DFT results

Q: What does DFT (PBE) give for the monoclinic Pb<sub>6</sub>S<sub>5</sub>Se(100) surface (space group C2/m) (12.6 Å thick film)?
A: The conduction band minimum below the vacuum level is 3.38 eV.